DFT results

Crystal & Symmetry & Functional & Result \\
\hline
Mn₅Pd₄Pt & #47 & DFT (r2SCAN) & mean Bader charge on manganese atoms 0.81 e; mean Bader charge on palladium atoms -0.75 e; mean Bader charge on platinum atoms -1.06 e \\
TiRu₆Ga₅ & #65 & DFT (r2SCAN) & mean Bader charge on titanium atoms 1.50 e; mean Bader charge on ruthenium atoms -0.65 e; mean Bader charge on gallium atoms 0.48 e \\
SrIr₃B₂ & #191 & DFT (r2SCAN) & mean Bader charge on strontium atoms 1.35 e; mean Bader charge on iridium atoms -0.48 e; mean Bader charge on boron atoms 0.05 e \\
Li₂PbGeSe₄ & #8 & DFT (r2SCAN) & mean Bader charge on lithium atoms 0.89 e; mean Bader charge on lead atoms 1.02 e; mean Bader charge on germanium atoms 1.05 e; mean Bader charge on selenium atoms -0.96 e \\
CaRh3Zn2 & P6/mmm & DFT (r2SCAN) & mean Bader charge on calcium atoms 1.45 e; mean Bader charge on rhodium atoms -0.63 e; mean Bader charge on zinc atoms 0.23 e \\
CaAg₂O₄ & #57 & DFT (r2SCAN) & mean Bader charge on silver atoms 1.17 e; mean Bader charge on calcium atoms 1.62 e; mean Bader charge on oxygen atoms -0.99 e \\
Ti₄CoNi & #216 & DFT (r2SCAN) & mean Bader charge on titanium atoms 0.99 e; mean Bader charge on cobalt atoms -2.18 e; mean Bader charge on nickel atoms -1.73 e \\
Mn3Pt12Sb & P4/mmm & DFT (r2SCAN) & mean Bader charge on manganese atoms 1.13 e; mean Bader charge on platinum atoms -0.37 e; mean Bader charge on antimony atoms 1.05 e \\
Rb₃NaCe₃S₈ & #166 & r2SCAN+rVV10 & mean Bader charge on rubidium atoms 0.82 e; mean Bader charge on sodium atoms 0.86 e; mean Bader charge on cerium atoms 1.97 e; mean Bader charge on sulfur atoms -1.15 e \\
ScZrPd4Ga2 & P-6m2 & DFT (r2SCAN) & mean Bader charge on scandium atoms 1.68 e; mean Bader charge on zirconium atoms 1.78 e; mean Bader charge on palladium atoms -1.01 e; mean Bader charge on gallium atoms 0.29 e \\
Ca5Ir2Zn5 & C2/m & DFT (r2SCAN) & mean Bader charge on calcium atoms 1.35 e; mean Bader charge on iridium atoms -1.74 e; mean Bader charge on zinc atoms -0.65 e \\
LiTl₂SrBr₅ & #36 & r2SCAN+rVV10 & mean Bader charge on lithium atoms 0.90 e; mean Bader charge on thallium atoms 0.69 e; mean Bader charge on strontium atoms 1.58 e; mean Bader charge on bromine atoms -0.77 e \\
Ca₅Ga₂Al & #140 & DFT (r2SCAN) & mean Bader charge on calcium atoms 1.29 e; mean Bader charge on gallium atoms -1.80 e; mean Bader charge on aluminum atoms -2.83 e \\
TlIn₂AcI₆ & #146 & r2SCAN+rVV10 & mean Bader charge on thallium atoms 0.63 e; mean Bader charge on indium atoms 0.65 e; mean Bader charge on actinium atoms 2.04 e; mean Bader charge on iodine atoms -0.66 e \\
Mg₅Rh₂Pt & #55 & DFT (r2SCAN) & mean Bader charge on magnesium atoms 1.54 e; mean Bader charge on rhodium atoms -2.51 e; mean Bader charge on platinum atoms -2.67 e \\
CaSc2O4 & Pnma & DFT (r2SCAN) & mean Bader charge on calcium atoms 1.57 e; mean Bader charge on scandium atoms 2.07 e; mean Bader charge on oxygen atoms -1.43 e \\
ScIn₂Al & #123 & DFT (r2SCAN) & mean Bader charge on scandium atoms 1.35 e; mean Bader charge on indium atoms -0.60 e; mean Bader charge on aluminum atoms -0.14 e \\
Ta₄S₉Br₈ & #107 & r2SCAN+rVV10 & mean Bader charge on tantalum atoms 2.08 e; mean Bader charge on sulfur atoms -0.50 e; mean Bader charge on bromine atoms -0.48 e \\
NaGaHfCl6 & P-31c & r2SCAN+rVV10 & mean Bader charge on sodium atoms 0.88 e; mean Bader charge on gallium atoms 0.80 e; mean Bader charge on hafnium atoms 2.50 e; mean Bader charge on chlorine atoms -0.70 e \\
NbFe₄In & #216 & DFT (r2SCAN) & mean Bader charge on niobium atoms 0.90 e; mean Bader charge on iron atoms -0.25 e; mean Bader charge on indium atoms 0.11 e \\
CaMg₅S₆ & #12 & DFT (r2SCAN) & mean Bader charge on calcium atoms 1.49 e; mean Bader charge on magnesium atoms 1.71 e; mean Bader charge on sulfur atoms -1.67 e \\
Mg₅Pt₂ & #72 & DFT (r2SCAN) & mean Bader charge on magnesium atoms 1.52 e; mean Bader charge on platinum atoms -3.79 e \\
C₉H₆O₄ & #14 & r2SCAN+rVV10 & mean Bader charge on carbon atoms 0.45 e; mean Bader charge on hydrogen atoms 0.10 e; mean Bader charge on oxygen atoms -1.15 e \\
Mg2Sn & Pnma & DFT (r2SCAN) & mean Bader charge on magnesium atoms 1.49 e; mean Bader charge on tin atoms -2.98 e \\